{"formula": "(001) rocksalt ScN surface", "case": "6.8 Å slab", "xc": "PBE", "electron affinity χ [eV]": 3.3}
{"formula": "(010) ordered HgS0.5Se0.5 surface", "sg": "#8", "case": "8.5 Å slab", "xc": "PBE", "electron affinity χ [eV]": 4.5}
{"formula": "(001) ordered Hf0.5Zr0.5O2 surface", "sg": "#14", "case": "8.1 Å slab", "xc": "LDA", "electron affinity χ [eV]": 3.5}
{"formula": "(100) tetragonal ZrO2 surface", "case": "10.8 Å slab", "xc": "PBEsol", "electron affinity χ [eV]": 2.4, "observed": "ZrO2 (phase not stated): electron affinity 2.4 eV"}
{"formula": "InGaSeTe", "sg": "P3m1", "case": "sheet, 1 layer", "xc": "r2SCAN+D3(BJ)", "remark": "doubtful", "electron affinity χ [eV]": 3.5}
{"formula": "(110) CsCl-type RbBr surface", "case": "17.3 Å slab", "xc": "r2SCAN", "electron affinity χ [eV]": 1.1}
{"formula": "CdTeMoO6", "sg": "#113", "case": "2D form, 2 layers thick", "xc": "r2SCAN+D3(BJ)", "electron affinity χ [eV]": 4.9}
{"formula": "Al4Te2SeS", "case": "2D form", "xc": "PBEsol", "electron affinity χ [eV]": 4.0}
{"formula": "(100) Si5C surface", "sg": "#119", "case": "H-passivated thin film, t = 5.4 Å", "xc": "PBE", "electron affinity χ [eV]": 3.7}
{"formula": "BiSbTe3", "case": "sheet", "xc": "LDA", "electron affinity χ [eV]": 4.5}
{"formula": "(100) In2AlAs3 surface", "sg": "#119", "case": "4.2 Å slab", "xc": "r2SCAN", "electron affinity χ [eV]": 3.5}
{"formula": "(010) ordered Mg0.25Zn0.75O surface", "sg": "#8", "case": "4.9 Å slab", "xc": "PBEsol", "electron affinity χ [eV]": 4.0}